Calculated properties

crystal & space group & system & functional & remark & result \\
\hline
wurtzite aluminum nitride & P63mc & Ca dopant on an Al site adjacent to a Sc dopant on an Al site (Ca_Al–Sc_Al), charge 0, spin 1/2, about C1 symmetry, nucleus: N with 4 Al at 1.85 to 1.90 Å, 2.78 Å from the atom with the most spin & r2SCAN on HSE06 geometries & - & ¹⁴N nuclear quadrupole coupling constant -0.14 MHz; atomic spin population (Voronoi partitioning) 0.071 electrons \\
Si2N2O & Cmc21 & Mn on Si's site, charge +1, spin 1, about C1 symmetry, nucleus: N with 1 Mn at 1.76 Å and 2 Si at 1.76 Å, 1.76 Å from the atom with the most spin, the lower in isotropic coupling's size of 2 such & DD-PBE0 on HSE06 geometries & the sign means little, as η is near 1 & ¹⁴N nuclear quadrupole coupling constant 1.93 MHz \\